Simulation summary

According to r²SCAN+SOC, a Sn₂Al₂Ba(100) slab [No. 129] (7.6 Å film) has a surface formation energy of 0.47 J/m2.
At the HSE06 level, the (100) surface of Ga4AlSb5 [I-4] (19.4 Å film) (remark: doubtful: it includes the strain energy of another functional's geometry) shows a surface formation energy of 0.76 J/m2.